DFT results

DFT (LDA) gives YGa₃N₄ [P6̄m2] (remark: doubtful) an electronic density of states near the Fermi level (within about 0.2 eV) of 0.018 states/eV per atom.

EAM (force field) predicts that Pt2NiCu9 [P4/mmm] (-3% biaxial strain in the (110) plane, other dimensions held) has a strain energy of 27.30 meV per atom and an avg. in-plane stress (+ = tension) of -13.76 GPa.

optB88-vdW predicts that TiWMo₂Se₆Te₂ [Cm] (biaxially strained by -0.5% in the (100) plane) has an electronic density of states near the Fermi level (within about 0.4 eV) of 0.358 states/eV per atom.

AM05 gives BaAl2ZrO6 [R32] a calculated minimum direct band gap of 3.085 eV.

DFT-PBEsol gives Cd₂SSe [P3m1] (biaxially strained by +1.5% in the (112̄0) plane) (remark: without LO-TO splitting) a highest optical phonon frequency at Γ of 257 1/cm.

DFT (LDA) predicts that BaHfPt₂ [Amm2] has an electronic density of states near the Fermi level (within about 0.2 eV) of 0.719 states/eV per atom and an average band velocity magnitude at E_F of 3.145 10⁵ m/s.

GFN1-xTB (tight binding) gives an atomically thin sheet of W₃S₅Se (uniaxial strain of +2.25% parallel to the shortest primitive vector) a m_e* of 0.39 mₑ.

DFT-PBE gives La₅YO₉ [P3m1] (biaxially strained by +1.5% in the (112̄0) plane) a strain energy of 3.017 meV per atom and an avg. in-plane stress (+ = tension) of 2.013 GPa.

DFT-PBEsol gives SiGe [P3m1] (biaxially strained by +1.5% in the (0001) plane) a minimum optical phonon frequency ω_min at the Γ point (imaginary modes negative) of 69.17 1/cm.

r²SCAN+rVV10 predicts that AgMnAs [P4/nmm] (remark: doubtful) has an electronic density of states near the Fermi level (within about 0.2 eV) of 0.209 states/eV per atom.

DFT-PBEsol predicts that SnSi₅Ge₆ [P4̄m2] has a cell volume per atom of 22.5 Å³/atom.

vdW-DF-cx predicts that HfTaC₂ [R3̄m] has an electronic density of states near the Fermi level (within about 0.2 eV) of 0.278 states/eV per atom and an average band velocity magnitude at E_F of 7.473 10⁵ m/s.